Formula  Case  Method  Remark  Result
a-SiO$_{2}$ (4.1 OH/nm²)  reaction [C6H5O]* + HfCl4 → Cl* + [C6H5O]HfCl3 at a full inhibitor layer of phenol (bound by phenol + OH* → C6H5O* + H2O; 4.1 per nm²), less one molecule per cell,, 1.45 nm² supercell  optB88-vdW//r2SCAN+rVV10  not checked against measurements; an unconfirmed saddle; one patch of a glass that a learned potential made; the slab has a lower form  transition-state energy (relative to the separated reactants) 0.61 eV; activation barrier (from the adsorbed state) 1.36 eV
hydroxyl-covered hexagonal La$_{2}$O$_{3}$(0001) (OH coverage 10.0 nm⁻²)  reaction MoCl5 → MoCl4* + Cl*, 1.20 nm² supercell  rev-vdW-DF2//r2SCAN+rVV10  r2SCAN+rVV10 missed its lab check on barriers; a higher saddle may lie on the way; a lower path may exist; other bonds change too; the slab has a lower form; the surface has many forms, and lower ones may exist  transition-state energy (relative to the separated reactants) -3.65 eV
bare (110) face of tungsten  reaction Y(MeCp)3 → C18H20Y* + H* (by C-H scission; Y(MeCp)3 = tris(methylcyclopentadienyl)yttrium) at a full inhibitor layer of aniline (bound by aniline → C6H6N* + ½ H2; 2.7 per nm²), 1.48 nm² supercell  optB88-vdW//r2SCAN+rVV10  not checked against measurements; the inhibitors move aside, over an unknown barrier  transition-state energy (relative to the separated reactants) 0.03 eV; activation barrier (from the adsorbed state) 1.26 eV; shift of the transition-state energy by the inhibitor (inhibited less uninhibited surface, each at its best site) 3.00 eV; reaction energy (from the separated reactants to the adsorbed products) -0.62 eV
a-HfO$_{2}$ (6.7 OH/nm²)  reaction O-[C2H6ClSi]* + HfCl4 → O-HfCl3* + [C2H6ClSi]Cl at a full inhibitor layer of dichlorodimethylsilane (bound by SiMe2Cl2 + H* → SiC2H6Cl* + HCl; 3.3 per nm²), less one molecule per cell,, 1.19 nm² supercell  rev-vdW-DF2//r2SCAN+rVV10  not checked against measurements; an unconfirmed saddle; one patch of a glass that a learned potential made  transition-state energy (relative to the separated reactants) 0.80 eV; activation barrier (from the adsorbed state) 1.68 eV
bare (0001) face of ruthenium  reaction Ru(EtCp)2 → C14H17Ru* + H* (by C-H scission; Ru(EtCp)2 = bis(ethylcyclopentadienyl)ruthenium) at a full inhibitor layer of imidazole (bound by imidazole → C3H3N2* + ½ H2; 4.4 per nm²), less one molecule per cell,, 1.57 nm² supercell  r2SCAN+rVV10  not checked against measurements  transition-state energy (relative to the separated reactants) -0.38 eV; activation barrier (from the adsorbed state) 0.68 eV; shift of the transition-state energy by the inhibitor (inhibited less uninhibited surface, each at its best site) 1.92 eV; reaction energy (from the separated reactants to the adsorbed products) -0.44 eV
bare CoSi2(111), ending in a Si-Co-Si trilayer  reaction MoO2Cl2 → MoO2Cl* + Cl* at a full inhibitor layer of (dimethylamino)trimethylsilane (bound by SiMe3(NMe2) → SiC5H14N* + H*; 2.7 per nm²), 1.10 nm² cell  optB88-vdW//r2SCAN+rVV10  not checked against measurements; the inhibitors move aside, over an unknown barrier; the top may be a constrained point on the way into the layer  transition-state energy (relative to the separated reactants) 0.02 eV; shift of the transition-state energy by the inhibitor (inhibited less uninhibited surface, each at its best site) 2.46 eV
native oxide of molybdenum, modeled as amorphous MoO$_{3}$ with 4.1 OH per nm²  reaction MoCl5 → MoCl4* + Cl* at a full inhibitor layer of acetic acid (bound by AcOH + OH* → C2H3O2* + H2O; 4.1 per nm²), 1.46 nm² supercell  rev-vdW-DF2//r2SCAN+rVV10  not checked against measurements; a structure isn't fully relaxed; from a constrained structure, not a true saddle; may be too low, as electrons probably enter the slab's coarsely sampled conduction band; one patch of a glass that a learned potential made; the reference layer relaxed to a lower form; the top may be a constrained point on the way into the layer  transition-state energy (relative to the separated reactants) -0.54 eV; shift of the transition-state energy by the inhibitor (inhibited less uninhibited surface, each at its best site) 0.21 eV
bare (111) face of copper  reaction Ru(EtCp)(dmpd) → C14H19Ru* + H* (by C-H scission; Ru(EtCp)(dmpd) = (2,4-dimethylpentadienyl)(ethylcyclopentadienyl)ruthenium) at a full inhibitor layer of aniline (bound by aniline → C6H6N* + ½ H2; 5.4 per nm²), less one molecule per cell,, 1.48 nm² supercell  optB88-vdW//r2SCAN+rVV10  not checked against measurements; a structure isn't fully relaxed; a surface atom is drawn up, over an unknown barrier; from a constrained structure, not a true saddle  transition-state energy (relative to the separated reactants) 2.30 eV; activation barrier (from the adsorbed state) 3.11 eV; shift of the transition-state energy by the inhibitor (inhibited less uninhibited surface, each at its best site) 2.11 eV
bare (110) face of molybdenum  reaction MoO2Cl2 → MoO2Cl* + Cl* at a full inhibitor layer of iodoethane (bound by EtI → C2H5* + I*; 2.6 per nm²), 1.54 nm² supercell  rev-vdW-DF2//r2SCAN+rVV10  not checked against measurements; a higher saddle may lie on the way; from a constrained structure, not a true saddle; the inhibitors move aside, over an unknown barrier  transition-state energy (relative to the separated reactants) -2.42 eV
bare TiN(100)  reaction [C2H5S]* + Ru(EtCp)2 → EtCp* + [C2H5S]Ru(EtCp) (Ru(EtCp)2 = bis(ethylcyclopentadienyl)ruthenium) at a full inhibitor layer of ethanethiol (bound by EtSH → C2H5S* + ½ H2; 5.0 per nm²), less one molecule per cell,, 1.78 nm² cell  r2SCAN+rVV10  not checked against measurements; from a constrained structure, not a true saddle  transition-state energy (relative to the separated reactants) 1.44 eV; activation barrier (from the adsorbed state) 2.41 eV
clean C54-TiSi$_{2}$(001)  reaction Ru(PhEt)(Et-chd) → Ru(PhEt)* + Et-chd* (with further changes of bonds; Ru(PhEt)(Et-chd) = (1-ethyl-1,4-cyclohexadiene)(ethylbenzene)ruthenium), 1.57 nm² supercell  r2SCAN+rVV10  this method missed its lab check on barriers; a higher saddle may lie on the way; crowded by its periodic images; other bonds change too; the saddle may be that of another motion; the slab has a lower form  transition-state energy (relative to the separated reactants) -3.09 eV
2×1-reconstructed Si(100) with both atoms of each dimer terminated by one Cl apiece  reaction Cl* + HfCp(NMe2)3 → NMe2* + Hf(C5H5)Cl(NMe2)2 (HfCp(NMe2)3 = (cyclopentadienyl)tris(dimethylamido)hafnium), 1.18 nm² supercell  r2SCAN+rVV10  this method missed its lab check on barriers; a lower path may exist  transition-state energy (relative to the separated reactants) 0.67 eV
bare (0001) face of cobalt  reaction Ru(tmm)(CO)3 → C7H5O3Ru* + H* (by C-H scission; Ru(tmm)(CO)3 = tricarbonyl(trimethylenemethane)ruthenium) at a full inhibitor layer of butanal (bound by butanal → C4H7O* + ½ H2; 6.1 per nm²), less one molecule per cell,, 1.47 nm² supercell  optB88-vdW//r2SCAN+rVV10  not checked against measurements; an unconfirmed saddle; the inhibitors move aside, over an unknown barrier; the reference layer relaxed to a lower form; the top may be a constrained point on the way into the layer  transition-state energy (relative to the separated reactants) 1.67 eV; activation barrier (from the adsorbed state) 2.16 eV; shift of the transition-state energy by the inhibitor (inhibited less uninhibited surface, each at its best site) 3.63 eV
a-Al$_{2}$O$_{3}$ (7.2 OH/nm²)  reaction O-H* + MoCl5 → O-MoCl4* + HCl at a full inhibitor layer of phenylphosphonic acid (bound by PhPO3H2 + OH* → PC6H6O3* + H2O; 3.6 per nm²), 1.11 nm² supercell  optB88-vdW//r2SCAN+rVV10  not checked against measurements; a higher saddle may lie on the way; one patch of a glass that a learned potential made; the slab has a lower form  transition-state energy (relative to the separated reactants) 2.70 eV; activation barrier (from the adsorbed state) 3.74 eV; shift of the transition-state energy by the inhibitor (inhibited less uninhibited surface, each at its best site) 3.93 eV
OH-terminated disordered RuO$_{2}$ layer on Ru(0001) at 3.8 OH/nm², modelling native ruthenium oxide  reaction Ti(NMe2)4 → Ti(NMe2)3* + NMe2* (Ti(NMe2)4 = tetrakis(dimethylamido)titanium), 1.57 nm² supercell  optB88-vdW//r2SCAN+rVV10  r2SCAN+rVV10 missed its lab check on barriers; its electronic state is in doubt; one patch of a glass that a learned potential made; other bonds change too  transition-state energy (relative to the separated reactants) -1.50 eV
native oxide of Co metal (wurtzite CoO(0001) model, 5.7 bridging OH groups per nm²)  reaction HfCp(NMe2)3 → Hf(C5H5)(NMe2)2* + NMe2* (HfCp(NMe2)3 = (cyclopentadienyl)tris(dimethylamido)hafnium), 1.40 nm² supercell  HSE06-D3(BJ)//r2SCAN+rVV10  r2SCAN+rVV10 missed its lab check on barriers; a lower path may exist  transition-state energy (relative to the separated reactants) -1.17 eV
wurtzite-phase ZnO(0001) hydroxylated to a coverage of 5.6 bridge-bonded OH per nm²  reaction Ru(EtCp)2 → Ru(EtCp)* + EtCp* (Ru(EtCp)2 = bis(ethylcyclopentadienyl)ruthenium) at a full inhibitor layer of (dimethylamino)trimethylsilane (bound by SiMe3(NMe2) + H* → SiC3H9* + C2H7N; 2.8 per nm²), 1.44 nm² supercell  optB88-vdW//r2SCAN+rVV10  not checked against measurements; from a constrained structure, not a true saddle; other bonds change too; the polar slab has an unscreened field  transition-state energy (relative to the separated reactants) 5.21 eV; activation barrier (from the adsorbed state) 5.87 eV; shift of the transition-state energy by the inhibitor (inhibited less uninhibited surface, each at its best site) 4.87 eV